Calculated properties

PdZn3 (space group #139) was studied in r2SCAN, where its ρ(300 K) equals 9.0 μΩ cm. Within PBEsol, TaGeSi (space group #107) is found to have a ρ(300 K) of 9.9 μΩ cm. Measurements on TaGeSi (P6222) find a resistivity of 60 μΩ cm (298 K). Within r2SCAN, La4Zn2O (space group #139) is found to have a ρ(300 K) of 53.0 μΩ cm. Within PBEsol, V3Mo3Al2C4 (space group P3m1) is found to have a ρ(300 K) of 59.6 μΩ cm. Within r2SCAN, LuZr2N3 (space group #139) is found to have a ρ(300 K) of 19.5 μΩ cm. Ag4SnSb (space group #99) was studied in PBEsol, where its ρ(300 K) equals 13.0 μΩ cm. Within r2SCAN, TiVW2 (space group F-43m) is found to have a ρ(300 K) of 13.1 μΩ cm. Within PBEsol, TaRh2Ga (space group #123) is found to have a ρ(300 K) of 11.3 μΩ cm. Within r2SCAN, rock-salt HfN (uniaxial strain ∥ [111]: +1.6%, transverse dimensions constant) is found to have a ρ(300 K) of 17.1 μΩ cm. In the lab, unstrained HfN (NaCl type, Fm-3m) shows a resistivity of 32 μΩ cm. Within r2SCAN, Mg2NiAg (space group #225) is found to have a ρ(300 K) of 5.2 μΩ cm. Within r2SCAN, TiIrAuCu (space group #47) (using the TiIrRhCu cell parameters) is found to have a ρ(300 K) of 22.4 μΩ cm. Ti2Zr2N3 (space group C2/m) (on the lattice of Ti2V2N3) was studied in PBEsol, where its ρ(300 K) equals 17.9 μΩ cm. BaPd2Zn (space group #166) was studied in PBEsol, where its ρ(300 K) equals 12.4 μΩ cm. Within PBEsol, TaVB4 (space group P6/mmm) is found to have a ρ(300 K) of 10.1 μΩ cm. HfNb2Ti3N6 (space group #149) (using the HfNb2Mo3N6 cell parameters) was studied in r2SCAN, where its ρ(300 K) equals 37.4 μΩ cm. Hf4RhAu (space group P4/mmm) was studied in PBEsol, where its ρ(300 K) equals 26.0 μΩ cm.